Computed values

Task: estimate the HSE06 result for a V_Ti center in rutile TiO2 (total spin moment of 0 μB in the -2 charge state and 1 μB in the -3 charge state, with a metastable structure in the -3 charge state) (remark: one charge is never the lowest (negative U); an unsure charge correction; depends on the cell's size; from an extrapolated curve; such barriers missed their lab check, and real ones can be far lower).
Answer: classical activation energy for electron capture at charge -2, from the CC diagram 0.08 eV and Marcus-theory energy barrier to electron capture, initial charge -2 0.08 eV

Q: What does DD-r2SCAN give for Al on Zn's site next to a vacancy of Zn in InGaZnO4 (space group P2/m) (with its cations ordered, net spin 1 μB at charge +2 and 0 μB at charge +1) (remark: one charge is never the lowest (negative U); such barriers missed their lab check, and real ones can be far lower)?
A: The classical activation energy for electron capture at charge +2, from the CC diagram is 0.11 eV, the Marcus-theory energy barrier to electron capture, initial charge +2 is 0.14 eV and the non-radiative hole-capture barrier by Marcus theory, starting from charge state +1 is 0.00 eV.

Task: estimate the HISS result for the Zr_Si-V_O complex in α-quartz SiO2 (space group P3_221) (total spin moment of 0 μB in the +2 charge state and 1 μB in the +1 charge state, with a metastable structure in the +2 charge state) (remark: one charge is never the lowest (negative U); one vibration describes it poorly; such barriers missed their lab check, and real ones can be far lower).
Answer: classical hole capture barrier at charge +1 from the configuration coordinate diagram 0.00 eV

Task: estimate the HSE06 result for Ca on Ga's site next to a vacancy of O in β-Ga2O3 (space group C2/m) (on the O site with 3 Ga neighbours at a mean 1.91 Å and the Ga site with 6 O neighbours at a mean 2.00 Å, net spin 1 μB at charge +2 and 0 μB at charge +1, in a metastable form at charge +2) (remark: such barriers missed their lab check, and real ones can be far lower).
Answer: classical activation energy for electron capture at charge +2, from the CC diagram 1.26 eV

Q: What does HSE06 give for the S_Si-Zn_Si complex in diamond cubic Si (total spin moment of 1 μB in the +1 charge state and 0 μB in the 0 charge state) (remark: the carrier changes its orbital on the way; from an extrapolated curve; such barriers missed their lab check, and real ones can be far lower)?
A: The classical activation energy for electron capture at charge +1, from the CC diagram is 1.36 eV, the Marcus-theory energy barrier to electron capture, initial charge +1 is 1.81 eV, the classical hole capture barrier at charge 0 from the configuration coordinate diagram is 0.02 eV and the non-radiative hole-capture barrier by Marcus theory, starting from charge state 0 is 0.02 eV.

Task: estimate the r2SCAN result for a Te_O center in bixbyite In2O3 (space group Ia-3) (total spin moment of 1 μB in the +3 charge state and 0 μB in the +2 charge state, with a metastable structure in the +2 charge state) (remark: it has rearranged away from the named sites; one charge is never the lowest (negative U); the host also self-traps holes; from an extrapolated curve; such barriers missed their lab check, and real ones can be far lower).
Answer: classical hole capture barrier at charge +2 from the configuration coordinate diagram 0.00 eV and non-radiative hole-capture barrier by Marcus theory, starting from charge state +2 0.01 eV

Q: What does HSE06 give for the Mn_Ga-S_N complex in hexagonal GaN (total spin moment of 4 μB in the +1 charge state and 5 μB in the 0 charge state, with a metastable structure in the +1 charge state) (remark: the carrier changes its orbital on the way; such barriers missed their lab check, and real ones can be far lower)?
A: The classical activation energy for electron capture at charge +1, from the CC diagram is 0.59 eV, the Marcus-theory energy barrier to electron capture, initial charge +1 is 0.64 eV and the non-radiative hole-capture barrier by Marcus theory, starting from charge state 0 is 0.08 eV.

Q: What does HISS give for a Cu_Al center in alpha-Al2O3 (space group R-3c) (total spin moment of 1 μB in the -1 charge state and 0 μB in the -2 charge state) (remark: such barriers missed their lab check, and real ones can be far lower)?
A: The classical activation energy for electron capture at charge -1, from the CC diagram is 1.14 eV, the Marcus-theory energy barrier to electron capture, initial charge -1 is 0.70 eV and the non-radiative hole-capture barrier by Marcus theory, starting from charge state -2 is 2.46 eV.

Q: What does DD-r2SCAN give for the C_Si-Mg_Si complex in 4H-SiC (both defects at cubic (k) sites of the Si sublattice, net magnetic moment 1 μB when the charge is -1 and 0 μB when it is -2) (remark: from an extrapolated curve; such barriers missed their lab check, and real ones can be far lower)?
A: The classical hole capture barrier at charge -2 from the configuration coordinate diagram is 1.19 eV.

Q: What does r2SCAN give for an O_i center in ordered Hf0.5Zr0.5O2 (space group Pc) (total spin moment of 0 μB in the 0 charge state and 1 μB in the -1 charge state) (remark: a lower electronic state was found; one charge is never the lowest (negative U); from an extrapolated curve; such barriers missed their lab check, and real ones can be far lower)?
A: The classical activation energy for electron capture at charge 0, from the CC diagram is 0.07 eV and the Marcus-theory energy barrier to electron capture, initial charge 0 is 0.00 eV.

Q: What does HISS give for a Sb_Hf center in hafnon (HfSiO4) (total spin moment of 0 μB in the +1 charge state and 1 μB in the 0 charge state) (remark: one charge is never the lowest (negative U); from an extrapolated curve; such barriers missed their lab check, and real ones can be far lower)?
A: The classical activation energy for electron capture at charge +1, from the CC diagram is 1.10 eV.